Calculated properties

Calculations on S(001) surface [Cmmm] (12.9 Å film) with DFT-PBE yield a work function Φ of 4.6 eV. In the lab, S (Fddd) shows a work function of 5.4 eV.
Calculations on a neutral missing N atom (VN) (site 3 of 6) in AlIn2N3 [Cm] (24-atom cell) with DFT-r2SCAN yield a theoretical max. energy gap near EF of 1.371 eV and a theoretical E_gap (HOMO-LUMO) of 0.000 eV.
Calculations on Zn substituting for Ga (site 1 of 2) in Ga2AlSb3 [P3m1] (12.5% Zn) with PBE+D3(BJ) yield a theoretical E_gap (HOMO-LUMO) of 0.000 eV.
Calculations on the (110) surface of rock-salt TiN [Fm-3m] (6.0 Å film) with DFT (LDA) (remark: doubtful: it includes the strain energy of another functional's geometry) yield a specific surface energy of 3.2 J/m^2.
Calculations on a neutral B interstitial defect (B_i) in Mo3WN4 [P-6m2] (32-atom cell, from the pure elements) with MACE-MPA-0 (machine-learned potential) yield a defect formation energy of 3.6 eV.
With DFT-PBE, we obtain for a neutral missing O atom (VO) in NiCdO2 [R-3m] (32-atom cell) (remark: doubtful) a net magnetic moment of the simulation cell (spin only) of 0.412 μB and a largest local magnetic moment (spin contribution) of 1.506 μB.
With DFT-PBE, we obtain for D03 AlCu3(110) surface (8.3 Å film) a specific surface energy of 1.4 J/m^2.
With DFT-r2SCAN, we obtain for WTeMo2O12 [P4] (remark: doubtful: it includes the strain energy of another functional's geometry) a formation energy of -1.8 eV/atom.
Calculations on the (100) surface of WVO4 [Cmmm] (6.6 Å film) with DFT-PBE yield a specific surface energy of 0.7 J/m^2.
With DFT-r2SCAN, we obtain for Al substituting for Si (AlSi) (site 6 of 7) in MoW3GeSi7 [Pm] (7.14% Al) a lattice parameter a of 4.564 angstrom, a unit-cell parameter b of 4.562 angstrom, a lattice parameter c of 7.904 angstrom, a ⟨d⟩ from the doped site to its 10 NNs of 2.652 angstrom and a ΔV_atom/V_atom of 0.648 %.
Calculations on Al2PAs(11-20) surface [R3m] (7.9 Å film) with DFT-PBE yield a mean nearest-neighbour distance of 2.388 angstrom, a height difference between the highest and lowest nuclei in the film of 6.612 angstrom and a min. internuclear distance of 2.333 angstrom.
Calculations on InPS4 [I-4] with DFT (LDA) yield a lattice parameter a of 5.515 angstrom and a lattice parameter c of 8.911 angstrom. In experiments on it, a = 5.59 Å (tetragonal).
Calculations on the neutral S self-interstitial (S_i) in PtNbSSe3 [P3m1] (24-atom cell, from the pure elements) with PBE+D3(BJ) yield a defect formation energy of 1.0 eV.
With DFT-PBEsol, we obtain for Ga substituting for Si (GaSi) in willemite-II Si3N4 (1 in 12) a theoretical max. energy gap near EF of 3.837 eV and a theoretical E_gap (HOMO-LUMO) of 0.000 eV. Measurements on undoped Si3N4 (amorphous) find a band gap of 5.0 eV (stoichiometric).
With DFT (LDA), we obtain for InCdAg(110) surface [Fmmm] (7.0 Å film) (remark: doubtful) an electronic density of states near the Fermi level (within about 0.2 eV) of 0.464 states/eV per atom.
Calculations on Cd3MgS2Se2(010) surface [Cm] (6.3 Å film) with DFT-PBEsol yield a mean nearest-neighbour distance of 2.478 angstrom, a height difference between the highest and lowest nuclei in the film of 4.664 angstrom and a min. internuclear distance of 2.373 angstrom.
With rev-vdW-DF2, we obtain for a 2D slab of germanane (GeH) [P-3m1] (1 layer) a CBM effective mass of 0.05 m_e.
With DFT-PBEsol, we obtain for Sc substituting for Hf (ScHf) in CsCl-type CoHf (1 in 16) (remark: not the ground state) a lattice parameter a of 3.105 angstrom, a ⟨d⟩ from the doped site to its 8 NNs of 2.731 angstrom and a ΔV_atom/V_atom of -0.013 %.
Calculations on Sb substituting for Ta (SbTa) in WTaSSe3 [P3m1] (1 in 4) with DFT (LDA) yield an electronic density of states near the Fermi level (within about 0.4 eV) of 0.268 states/eV per atom.
Calculations on Al4Ni3 [C2/m] with DFT-PBE yield a min. internuclear distance of 2.403 angstrom.
Calculations on neutral Sn on the Si site (SnSi) (site 2 of 4) in SnSi7 [P-4m2] (32-atom cell, Si-rich) with DFT-PBE yield a defect formation energy of -0.1 eV.
Calculations on Ga-I(010) surface (11.6 Å film) with PBE+rVV10L (remark: doubtful) yield an electronic density of states near the Fermi level (within about 0.2 eV) of 0.567 states/eV per atom.
Calculations on TiTa2C3 [P-3m1] with DFT-PBE yield an electronic density of states near the Fermi level (within about 0.2 eV) of 0.312 states/eV per atom.
Calculations on a sheet of W2Se3Te with DFT-PBEsol yield a harmonic average of the effective mass of holes over crystal directions of 0.465 m_e.
Calculations on In6P2As2BiSb [C2] with DFT-PBEsol yield a theoretical Eg of 0.0 eV.
With DFT-PBEsol, we obtain for SnZnCTe(11-20) surface [R3m] (5.7 Å film) a mean nearest-neighbour distance of 2.086 angstrom, a height difference between the highest and lowest nuclei in the film of 4.678 angstrom and a min. internuclear distance of 1.439 angstrom.
With DFT-PBE, we obtain for a thin film exposing the (001) face of In (about 12 Å thick, with Fe for the outermost In) a mean nearest-neighbour distance of 2.577 angstrom, an out-of-plane distance between the outermost atoms of 7.080 angstrom and a dNN between a substituted site and the rest of the film of 2.573 angstrom.
Calculations on a thin film exposing the (001) face of CaGe (about 8 Å thick) with DFT-r2SCAN yield an electronic density of states near the Fermi level (within about 0.2 eV) of 0.423 states/eV per atom.
Calculations on the (010) surface of MgCd2SeTe2 [Cm] (4.5 Å film) with DFT-r2SCAN yield a CBM depth below vacuum of 3.3 eV.
With PET-OMAD-S (machine-learned potential), we obtain for AlGa2PSb2(11-20) surface [P3m1] (4.2 Å film) a specific surface energy of 0.5 J/m^2.
With DFT-r2SCAN, we obtain for a neutral Si vacancy in beta-MoSi2 [P6222] (27-atom cell) an average nearest-neighbor outward relaxation at the defect site of -0.040 angstrom and a maximum atomic displacement in the host lattice of 0.172 angstrom.
With LAK, we obtain for SiGe3C2O2S2 [P1] (remark: doubtful: it includes the strain energy of another functional's geometry) a formation energy of -0.4 eV/atom.